First-principles data

r2SCAN with semicore states gives an O atom (bonded to 1 In, 1 Ga and 2 Zn at 1.84 to 2.29 Å) in a-InGaZnO4 at a low density of 5.53 g/cm³ (melt-quench model no. 6, without defects) (remark: such values missed their lab check; a learned potential made the glass) a C_Q(¹⁷O) of -3.08 MHz.